Al diffusion along the Σ13 (431)[-111] symmetric tilt grain boundary in fcc Cu | DFT (PBEsol) (remark: the same calculation in r2SCAN missed its lab check) | excess energy of Al on a substitutional site over the most favorable Al configuration there: 0.00 eV | energy difference between the substitutional Al–vacancy pair on Cu sites and the most stable state of Al there: 0.18 eV | ΔE of the Al interstitial or interstitialcy vs. the most stable Al configuration there: 0.21 eV
Al diffusion along the Σ5 (001) twist grain boundary in bcc Mo | DFT (PBEsol) (remark: the same calculation in r2SCAN missed its lab check) | excess energy of Al on a substitutional site over the most favorable Al configuration there: 0.00 eV | energy difference between the substitutional Al–vacancy pair on Mo sites and the most stable state of Al there: 1.48 eV | ΔE of the Al interstitial or interstitialcy vs. the most stable Al configuration there: 1.47 eV
intergranular diffusion of Al along the Σ9 (221)[1-10] symmetric tilt boundary in fcc Rh | RPBE (remark: the same calculation in r2SCAN missed its lab check) | excess energy of Al on a substitutional site over the most favorable Al configuration there: 0.00 eV | energy difference between the substitutional Al–vacancy pair on Rh sites and the most stable state of Al there: 1.16 eV | ΔE of the Al interstitial or interstitialcy vs. the most stable Al configuration there: 0.85 eV